Simulation summary

Rb<sub>2</sub>PuBr<sub>4</sub>F<sub>2</sub> in #12 / r²SCAN+rVV10 / magnetic moment per atom 0.4 μ_B/atom
K<sub>4</sub>SmNp<sub>3</sub>O<sub>12</sub> in #2, Mössbauer signal from 237Np nuclei / r2SCAN meta-GGA / average isomer shift relative to NpAl<sub>2</sub> -53 mm/s
Ca<sub>3</sub>Zn<sub>2</sub>Sb<sub>4</sub> in #12 / r²SCAN+rVV10 / mean Bader effective charge Q<sub>B</sub> of Ca 1.40 e / mean Bader effective charge Q<sub>B</sub> of Zn 0.19 e / mean Bader effective charge Q<sub>B</sub> of Sb -1.15 e
Cr<sub>2</sub>CoNi<sub>6</sub> in #69 / r2SCAN meta-GGA / formation enthalpy 0.1 eV/atom